First-principles data

## the gas-phase protolysis Si(CH3)3(N(CH3)2) + CH3CH2OH → Si(CH3)2(N(CH3)2)(OCH2CH3) + CH4
PBE0-D3(BJ)//ωB97X-D3(BJ) results
ΔHr(T = 298 K): -113.9 kJ/mol

## clean (2 × 1) Si(001) surface, gain peak (mostly the symmetric Ge-H stretch of GeH3 bonded to Si) in the infrared difference spectrum (after less before, reacting groups only, field normal to the surface, 20 cm-1 line width) of the step GeH4(g) → GeH3* + H* (at the two atoms of one dimer (bare Si and bare Si)), cell covering 2.4 square nanometres
r2SCAN+rVV10 results
remark: not checked against measurements; the product may have lower forms
IR intensity gain per cell, expressed as a single line of equal peak height: 20 km/mol

## V_O at the 180° (010) DW in polar o-phase HfO2 (Pca2_1), with the tetragonal pattern kept and the polar layers in register, at +1% biaxial strain across the polar axis, charge +2, defect at (0.25, 0.75, 0.25) of the non-polar parent's cell, 3-fold O site, one defect per 53 Å² of wall, wall moving with oxygen staying in its cation tetrahedron
PBEsol on r2SCAN+rVV10 geometries results
remark: not checked against measurements
domain-wall motion barrier without the defect, for the same wall area: 0.288 eV

## GaP:O (F-43m, [O] = 1.5×10²¹ cm⁻³, 6.25% of the P sublattice), without spin-orbit coupling, periodic arrangement of neutral dopant atoms, undoped bulk r2SCAN cell dimensions
HSE06 on r2SCAN geometries results
remark: not checked against measurements
theoretical average position of the spin-majority impurity-derived gap band with respect to the valence band top: 1.60 eV
theoretical bottom of the majority-spin impurity band in the band gap, measured from the valence band maximum: 0.94 eV
theoretical upper limit of the majority-spin band of impurity gap states above the valence-band maximum (VBM): 1.76 eV
majority-spin in-gap impurity band (IB) filling factor: 75 %
O site-projected character of the majority-spin impurity band (IB) within the bandgap: 9 %
combined contribution of the sites adjacent to the O dopant to the spin-majority defect band in the gap: 40 %

## the gas-phase insertion SiBr4 + SiHCl → SiHBrClSiBr3
PW6B95-D3(BJ)//ωB97X-D3(BJ) results
remark: the same calculation in ωB97M-V missed its lab check on activation energies
Δ‡H at 298 K (singlet PES, referenced to separated reactants): -7.7 kJ/mol

## decomposition of SiH3CH3* to SiH2CH3* + H* over Co/Si-terminated CoSi(100) in the presence of coadsorbed CH2CHCH2 (3.4 nm⁻²), 1.17 nm² of surface per periodic cell
harmonic transition-state theory on rev-vdW-DF2 results
remark: this method missed its lab check on clean surfaces' barriers; the barrier may be too high, as the path starts above the reactants' lowest state; the layer rearranges into a higher form than its reference, and a lower one may exist
log10(reaction probability per collision from the gas) at 300 °C, site blocking by the layer ignored: -0.7

## decomposition of adsorbed RhCl(CO)2 to adsorbed RhCl(CO) and adsorbed CO on Rh(111) with 11.9 preadsorbed Al atoms per nm², 1.01 nm² of surface per periodic cell
harmonic transition-state theory on optB88-vdW//rev-vdW-DF2 results
remark: the same calculation in rev-vdW-DF2 missed its lab check on clean surfaces' barriers; a bond is so stretched that an adsorbate may be little more than its pieces; an adsorbed state may be short-lived; it may split as it lands; the search may have missed a lower arrangement of the layer; may be too fast, as any rise to the separated fragments isn't counted
log10 of the forward rate coefficient in s⁻¹ at 200 °C: 5.6
log10 of the forward rate coefficient in s⁻¹ at 300 °C: 6.9
log10 of the forward rate coefficient in s⁻¹ at 400 °C: 7.8

## InP (F-43m, #216), substitutional O on the P site at the In-core 90° Shockley partial, Burgers vector 1/6⟨112⟩, line along ⟨110⟩, glide plane (111), core structure: glide set, with the double-period reconstruction, one defect per 16.7 Å of line
HSE06 on r2SCAN geometries results
remark: the same calculation in r2SCAN missed its lab check in Si; includes the potential of a charged line, which depends on the cell
dislocation binding energy of the defect with charge +1, positive if attractive: 1.02 eV